According to r2SCAN, Al (fcc) sigma-7 (321)[-111] symmetric tilt grain boundary with Bi solute (one Al atom replaced by solute per 1.19 nm² of GB, 2.1 Å from the boundary plane) (remark: this method missed its lab check) has a solute binding energy relative to a substitutional site in bulk Al, negative if bound of -0.84 eV.